Simulation summary

Within transition-state theory on rev-vdW-DF2//r2SCAN+rVV10 (no better than guessing on published processes), the initial uptake of HfCl4 after the inhibitor HCOOH (100 Pa; a layer with a one-molecule gap in each cell wherever it stays) on pair of bare Cu(111) and, as its reference, amorphous SiO₂ with 4.1 OH/nm² (precursor at 10 Pa) (remark: this method missed its lab check on sticking probabilities; first steps on ideal surfaces, not a film's selectivity; one patch of a glass that a learned potential made; the limits are for a further step that takes 1 s or no time; the slab has a lower form; this approach missed its lab check on selectivity; uptake on SiO2 may be too low) is found to have a lower limit of log10 of the uptake rate on Cu(111) over that on SiO2 (350 °C) of -8.8 and a upper limit of log10 of the uptake rate on Cu(111) over that on SiO2 (350 °C) of 2.2.